Calculated properties

amorphous In-Ga-Zn oxide (In:Ga:Zn = 3:1:1), O atom (bonded to 1 In and 2 Ga; 2.67 Å from the defect) at an O vacancy holding one H (charge +1; as H on metal; the missing O was bonded to 3 In and 1 Zn; nearest metals In at 2.1 Å, In at 2.2 Å, Zn at 2.2 Å, In at 2.4 Å and Ga at 2.9 Å) / r2SCAN (remark: such values missed their lab check; a learned potential made the glass) / ¹⁷O quadrupolar coupling constant C_Q: 4.85 MHz / quadrupolar asymmetry parameter ηQ: 0.45
indium zinc oxide (amorphous, 5 In per 1 Zn), O atom (bonded to 2 In and 2 Zn at 1.91 to 2.18 Å), defect-free, quenched sample 4 / LAK on r2SCAN geometries (remark: such values missed their lab check; a learned potential made the glass; the sign means little, as η is near 1) / ¹⁷O quadrupolar coupling constant C_Q: 2.21 MHz
amorphous In2O3, O atom (bonded to 4 In; 3.69 Å from the defect) at interstitial H (charge -1; as H on metal; nearest metals In at 1.8 Å, In at 2.0 Å, In at 2.9 Å, In at 3.1 Å and In at 3.1 Å) / r2SCAN (remark: such values missed their lab check; a learned potential made the glass; usually not the lowest form at this charge; includes a lasting rearrangement of the glass) / ¹⁷O quadrupolar coupling constant C_Q: 1.53 MHz / quadrupolar asymmetry parameter ηQ: 0.82
indium zinc oxide (amorphous, 1 In per 1 Zn), O atom (bonded to 2 In and 2 Zn at 1.98 to 2.24 Å), defect-free, quenched sample 5 / r2SCAN with semicore states (remark: such values missed their lab check; a learned potential made the glass) / ¹⁷O quadrupolar coupling constant C_Q: -4.14 MHz